First-principles data

- reaction MoCp2Cl2* + Zn* → MoCp2Cl* + ZnCl* on Mo(110): harmonic transition-state theory on rev-vdW-DF2 (remark: this method missed its lab check on barriers; the barrier may be far too high, as the path may not begin at the reactant's lowest pose; DFT didn't follow the whole path) log10 of the forward reaction rate per site in s⁻¹ at unit coverages and 200 °C -5.4, log10 of the forward reaction rate per site in s⁻¹ at unit coverages and 300 °C -2.1, log10 of the forward reaction rate per site in s⁻¹ at unit coverages and 400 °C 0.1
- loss of CO from adsorbed Ir(acac)(CO), giving Ir(acac)* and CO*, on Ir(100), acac: acetylacetonate: harmonic transition-state theory on rev-vdW-DF2 (remark: this method missed its lab check on barriers) log10 k$_{fwd}$ (s⁻¹) at 200 °C 9.3, log10 k$_{fwd}$ (s⁻¹) at 300 °C 9.9, log10 k$_{fwd}$ (s⁻¹) at 400 °C 10.3, log10 k$_{b}$ (s⁻¹ per site, unit coverages) at 300 °C 8.0
- the reaction Rh(EtCp)(cod)* → Rh(cyclo[CH2CH2CHCHCH2CHCHCH])(EtCp)* + H* on Rh(211), cod: 1,5-cyclooctadiene: harmonic transition-state theory on optB88-vdW//rev-vdW-DF2 (remark: the same calculation in rev-vdW-DF2 missed its lab check on barriers; an adsorbate's ring lies on the surface, and has nearly left its metal) log10 k$_{fwd}$ (s⁻¹) at 200 °C 8.5, log10 k$_{fwd}$ (s⁻¹) at 300 °C 9.3, log10 k$_{fwd}$ (s⁻¹) at 400 °C 9.9, log10 k$_{b}$ (s⁻¹ per site, unit coverages) at 300 °C -0.8
- RuCl2(CO)3* → RuCl(CO)3* + Cl* over Al-terminated RuAl(100) in the presence of 1.9 CH3CH(CH2)CH3 per nm², in-plane cell area 1.07 nm²: harmonic transition-state theory on r2SCAN+rVV10//rev-vdW-DF2 (remark: the same calculation in rev-vdW-DF2 missed its lab check on clean surfaces' barriers; it may split as it lands; no saddle was found on the path; may be too fast, as any rise to the separated fragments isn't counted) log10 k$_{fwd}$ (s⁻¹) at 200 °C 11.9, log10 k$_{fwd}$ (s⁻¹) at 300 °C 12.2, log10 k$_{fwd}$ (s⁻¹) at 400 °C 12.4
- bond-breaking step NH$_{3}$* → NH$_{2}$* + hydrogen adatom on ruthenium (0001) with a preadsorbed PF$_{3}$ density of 2.9 nm⁻², slab area 1.02 × 10⁻¹⁴ cm² per cell: harmonic transition-state theory on optB88-vdW//rev-vdW-DF2 (remark: the same calculation in rev-vdW-DF2 missed its lab check on clean surfaces' barriers) log10 k$_{fwd}$ (s⁻¹) at 200 °C 0.1, log10 k$_{fwd}$ (s⁻¹) at 300 °C 2.2, log10 k$_{fwd}$ (s⁻¹) at 400 °C 3.8, log10 k$_{b}$ (s⁻¹ per site, unit coverages) at 300 °C 2.0
- reaction Cu(cyclo[CH2CH2CHCHCH2CHCHCH])(hfac)* → Cu(hfac)* + cyclo[CH2CH2CHCHCH2CHCHCH]* on Al/Cu-terminated η2-CuAl(001) (axes b < c < a), hfac: hexafluoroacetylacetonate: harmonic transition-state theory on optB88-vdW//rev-vdW-DF2 (remark: the same calculation in rev-vdW-DF2 missed its lab check on barriers; close to its periodic image, so may depend on the cell's size; no saddle, and the path may rise further) log10 k$_{fwd}$ (s⁻¹) at 200 °C 10.6, log10 k$_{fwd}$ (s⁻¹) at 300 °C 10.9, log10 k$_{fwd}$ (s⁻¹) at 400 °C 11.2
- reaction HMe-amd* → Me-amd* + H* on Al-terminated NiAl(100), HMe-amd: N,N'-dimethylacetamidine, Me-amd: N,N'-dimethylacetamidinate: harmonic transition-state theory on rev-vdW-DF2 (remark: this method missed its lab check on barriers) log10 k$_{fwd}$ (s⁻¹) at 200 °C 4.4, log10 k$_{fwd}$ (s⁻¹) at 300 °C 6.0, log10 k$_{fwd}$ (s⁻¹) at 400 °C 7.2, log10 k$_{b}$ (s⁻¹ per site, unit coverages) at 300 °C 1.6, log10 of the reactive sticking probability at 300 °C 0.0
- reaction IrCl(CO)3* → IrCl(CO)2* + CO* on Si-terminated IrSi(011) (axes b < a < c) precovered with 7.6 I per nm², slab area 1.57 × 10⁻¹⁴ cm² per cell: harmonic transition-state theory on optB88-vdW//rev-vdW-DF2 (remark: the same calculation in rev-vdW-DF2 missed its lab check on clean surfaces' barriers; no saddle was found on the path; may be too fast, as any rise to the separated fragments isn't counted) log10 k$_{fwd}$ (s⁻¹) at 200 °C 7.8, log10 k$_{fwd}$ (s⁻¹) at 300 °C 9.1, log10 k$_{fwd}$ (s⁻¹) at 400 °C 10.1, log10 of the reactive sticking coefficient at 300 °C, neglecting site blocking by the layer -1.9
- reaction HfCp2(NH)Cl2* → HfCp2(NH)Cl* + Cl* on Hf/N-terminated HfN(100): harmonic transition-state theory on RPBE//rev-vdW-DF2 (remark: the saddle has no imaginary mode on a rigid slab) log10 k$_{fwd}$ (s⁻¹) at 200 °C 8.9, log10 k$_{fwd}$ (s⁻¹) at 300 °C 9.4, log10 k$_{fwd}$ (s⁻¹) at 400 °C 9.7, log10 k$_{b}$ (s⁻¹ per site, unit coverages) at 300 °C 4.9
- SiH$_{3}$CH$_{3}$* → SiH$_{2}$CH$_{3}$* + H* on Si-terminated tetragonal WSi$_{2}$(112) with 14.5 preadsorbed Si atoms/nm², slab area 1.24 × 10⁻¹⁴ cm² per cell: harmonic transition-state theory on optB88-vdW//rev-vdW-DF2 (remark: the same calculation in rev-vdW-DF2 missed its lab check on clean surfaces' barriers; the surface itself rearranges; the layer rearranges into a lower form than its reference; an adsorbed state may be short-lived; the search may have missed a lower arrangement of the layer) log10 k$_{fwd}$ (s⁻¹) at 200 °C 7.5, log10 k$_{fwd}$ (s⁻¹) at 300 °C 8.1, log10 k$_{fwd}$ (s⁻¹) at 400 °C 8.6
- the reaction MoO2Cl2* → MoO2Cl* + Cl* on Si-terminated tetragonal MoSi2(112) precovered with 5.6 I per nm², 1.24 nm² cell: harmonic transition-state theory on optB88-vdW//rev-vdW-DF2 (remark: the same calculation in rev-vdW-DF2 missed its lab check on clean surfaces' barriers; the surface itself rearranges; the layer rearranges into a higher form than its reference, and a lower one may exist; the search may have missed a lower arrangement of the layer; only an estimate, as no saddle converged; may be too fast, as any rise to the separated fragments isn't counted; further bonds break past the saddle) log10 k$_{fwd}$ (s⁻¹) at 200 °C 7.9, log10 k$_{fwd}$ (s⁻¹) at 300 °C 8.8, log10 k$_{fwd}$ (s⁻¹) at 400 °C 9.4, log10 of the reactive sticking coefficient at 300 °C, neglecting site blocking by the layer 0.0
- iodine transfer to the surface (AlI$_{3}$* → AlI$_{2}$* + I*) on θ-CuAl$_{2}$(001) with Al termination and an initial Cl adatom density of 8.2 nm⁻², slab area 1.46 × 10⁻¹⁴ cm² per cell: harmonic transition-state theory on r2SCAN+rVV10//rev-vdW-DF2 (remark: the same calculation in rev-vdW-DF2 missed its lab check on clean surfaces' barriers; the surface itself rearranges; the layer rearranges into a higher form than its reference, and a lower one may exist; may be too fast, as any rise to the separated fragments isn't counted) log10 k$_{fwd}$ (s⁻¹) at 200 °C 1.5, log10 k$_{fwd}$ (s⁻¹) at 300 °C 3.5, log10 k$_{fwd}$ (s⁻¹) at 400 °C 4.9
- the reaction TiCpCl3* → TiCl3* + (Cp)* on Al-terminated Al3Ti(110) precovered with 5.0 C2H5 per nm², 1.4 nm² cell: harmonic transition-state theory on r2SCAN+rVV10//rev-vdW-DF2 (remark: the same calculation in rev-vdW-DF2 missed its lab check on clean surfaces' barriers; the program warned about an electronic state; the layer rearranges into a higher form than its reference, and a lower one may exist; a lower path, on which other bonds change too, may exist; may be too fast, as any rise to the separated fragments isn't counted) log10 k$_{fwd}$ (s⁻¹) at 200 °C -26.2, log10 k$_{fwd}$ (s⁻¹) at 300 °C -19.2, log10 k$_{fwd}$ (s⁻¹) at 400 °C -14.3, log10 of the reactive sticking coefficient at 300 °C, neglecting site blocking by the layer -32.5
- the reaction Si3H8* → SiH3SiH2SiH2* + H* on Ni/Si-terminated NiSi(111) precovered with 1.9 (Cp) per nm², 1.54 nm² cell: harmonic transition-state theory on rev-vdW-DF2 (remark: this method missed its lab check on clean surfaces' barriers; getting through the layer probably has a higher barrier) log10 k$_{fwd}$ (s⁻¹) at 200 °C 10.8, log10 k$_{fwd}$ (s⁻¹) at 300 °C 11.0, log10 k$_{fwd}$ (s⁻¹) at 400 °C 11.1, log10 k$_{b}$ (s⁻¹ per site, unit coverages) at 300 °C 0.7, log10 of the reactive sticking coefficient at 300 °C, neglecting site blocking by the layer -0.9
- step Ta(CH$_{3}$)$_{3}$Cl$_{2}$* + H* → Ta(CH$_{3}$)$_{3}$Cl* + HCl* on Si-terminated TaSi$_{2}$(10$\bar{1}$2) at a pre-existing H coverage of 13.8 per nm², slab area 1.53 × 10⁻¹⁴ cm² per cell: harmonic transition-state theory on RPBE//rev-vdW-DF2 (remark: the surface itself rearranges; the layer rearranges into a higher form than its reference, and a lower one may exist; may be too fast, as any rise to the separated fragments isn't counted) log10 of the forward reaction rate per site in s⁻¹ at unit coverages and 200 °C -9.5, log10 of the forward reaction rate per site in s⁻¹ at unit coverages and 300 °C -5.5, log10 of the forward reaction rate per site in s⁻¹ at unit coverages and 400 °C -2.6
- reaction SiH3N(CH3)2* → N(CH3)2* + SiH3* on Co/Si-terminated CoSi(100) precovered with 1.9 (EtCp) per nm², slab area 1.56 × 10⁻¹⁴ cm² per cell: harmonic transition-state theory on r2SCAN+rVV10//rev-vdW-DF2 (remark: the same calculation in rev-vdW-DF2 missed its lab check on clean surfaces' barriers; an adsorbed state may be short-lived; it may split as it lands; the energy of spin polarization is rev-vdW-DF2's; only an estimate, as no saddle converged; the slab's lower magnetic state isn't used; may be too fast, as any rise to the separated fragments isn't counted) log10 k$_{fwd}$ (s⁻¹) at 200 °C 3.3, log10 k$_{fwd}$ (s⁻¹) at 300 °C 5.1, log10 k$_{fwd}$ (s⁻¹) at 400 °C 6.3
- reaction Zr(MeCp)2(CH3)* → Zr(MeCp)(CH3)* + (MeCp)* on Si-terminated ZrSi2(021) (axes c < a < b): harmonic transition-state theory on r2SCAN+rVV10//rev-vdW-DF2 (remark: the same calculation in rev-vdW-DF2 missed its lab check on barriers; DFT didn't follow the whole path; further bonds break past the saddle) log10 k$_{fwd}$ (s⁻¹) at 200 °C 3.4, log10 k$_{fwd}$ (s⁻¹) at 300 °C 5.2, log10 k$_{fwd}$ (s⁻¹) at 400 °C 6.5, log10 k$_{b}$ (s⁻¹ per site, unit coverages) at 300 °C 1.3
- the reaction Al(CH3)2Cl* + NiCl2* → Al(CH3)2Cl2* + NiCl* on Al-terminated Ni2Al3(10-11): harmonic transition-state theory on RPBE//rev-vdW-DF2 (remark: a lower path, on which other bonds change too, may exist) log10 of the forward reaction rate per site in s⁻¹ at unit coverages and 200 °C 1.6, log10 of the forward reaction rate per site in s⁻¹ at unit coverages and 300 °C 3.6, log10 of the forward reaction rate per site in s⁻¹ at unit coverages and 400 °C 5.0, log10 k$_{b}$ (s⁻¹ per site, unit coverages) at 300 °C 2.6
- SiH$_{3}$Cl* scission to SiH$_{2}$Cl* + H* over Ni-terminated δ-phase Ni$_{2}$Si (100) (lattice axes b < a < c) carrying 2.9 preadsorbed PF$_{3}$ per nm², slab area 1.05 × 10⁻¹⁴ cm² per cell: harmonic transition-state theory on RPBE//rev-vdW-DF2 (remark: an adsorbed state may be short-lived; it may split as it lands) log10 k$_{fwd}$ (s⁻¹) at 200 °C 13.0, log10 k$_{fwd}$ (s⁻¹) at 300 °C 13.1, log10 k$_{fwd}$ (s⁻¹) at 400 °C 13.1
- reaction Pt(CH2CHCH2)2* → Pt(CH2CHCH2)* + CH2CHCH2* on Si-terminated PtSi(011) (axes b < a < c) precovered with 3.8 CH3 per nm², slab area 1.58 × 10⁻¹⁴ cm² per cell: harmonic transition-state theory on RPBE//rev-vdW-DF2 (remark: the layer rearranges into a higher form than its reference, and a lower one may exist; only an estimate, as no saddle converged; may be too fast, as any rise to the separated fragments isn't counted) log10 k$_{fwd}$ (s⁻¹) at 200 °C 10.3, log10 k$_{fwd}$ (s⁻¹) at 300 °C 10.8, log10 k$_{fwd}$ (s⁻¹) at 400 °C 11.3, log10 of the reactive sticking coefficient at 300 °C, neglecting site blocking by the layer -5.8
- the reaction CH3CH* → CH3* + CH* on Si/Ti-terminated C54-TiSi2(131) (axes a < b < c): harmonic transition-state theory on optB88-vdW//rev-vdW-DF2 (remark: the same calculation in rev-vdW-DF2 missed its lab check on barriers) log10 k$_{fwd}$ (s⁻¹) at 200 °C 0.5, log10 k$_{fwd}$ (s⁻¹) at 300 °C 2.8, log10 k$_{fwd}$ (s⁻¹) at 400 °C 4.4, log10 k$_{b}$ (s⁻¹ per site, unit coverages) at 300 °C 2.5
- the reaction Hf(CH3O)(MeCp)2(CH3)* → Hf(MeCp)2(CH3)* + CH3O* on Si-terminated HfSi(210) (axes b < c < a): harmonic transition-state theory on r2SCAN+rVV10//rev-vdW-DF2 (remark: the same calculation in rev-vdW-DF2 missed its lab check on barriers; DFT didn't follow the whole path) log10 k$_{fwd}$ (s⁻¹) at 200 °C 8.6, log10 k$_{fwd}$ (s⁻¹) at 300 °C 9.3, log10 k$_{fwd}$ (s⁻¹) at 400 °C 9.7, log10 k$_{b}$ (s⁻¹ per site, unit coverages) at 300 °C 5.9, log10 of the reactive sticking probability at 300 °C 0.0
- ring opening of adsorbed cyclo[CCHCH(O)CHCH] to CHCCHCHCHO* on Pt(111): harmonic transition-state theory on rev-vdW-DF2 (remark: this method missed its lab check on barriers) log10 k$_{fwd}$ (s⁻¹) at 200 °C 5.7, log10 k$_{fwd}$ (s⁻¹) at 300 °C 7.2, log10 k$_{fwd}$ (s⁻¹) at 400 °C 8.2, decadic logarithm of the backward rate coefficient in s⁻¹ at 300 °C 1.0
- Ta(NH)I$_{3}$(ads) → TaNI$_{3}$(ads) + H(ads) on ε-TaN(10$\bar{1}$1) (N termination): harmonic transition-state theory on RPBE//rev-vdW-DF2 (remark: a pose with a barely broken bond is lower; further bonds break past the saddle) log10 k$_{fwd}$ (s⁻¹) at 200 °C 1.6, log10 k$_{fwd}$ (s⁻¹) at 300 °C 3.6, log10 k$_{fwd}$ (s⁻¹) at 400 °C 5.0